## layered hexagonal AlN co-doped with 8.33 cat% Mg and 8.33 cat% Ti, held flat, lattice-matched in plane to wurtzite (0001), biaxially strained by +1%, one SQS supercell (Al40Mg4Ti4N48)
PBEsol results
remark: not checked against measurements
energy relative to the wurtzite film: 215.0 meV per formula unit

## AlN:Y (33.3 cat%), layered hexagonal structure with the layers fixed flat, lattice-matched in plane to wurtzite (0001), biaxially strained by +1%, one SQS supercell (Al32Y16N48)
r2SCAN results
remark: not checked against measurements
energy relative to the wurtzite film: 286.2 meV per formula unit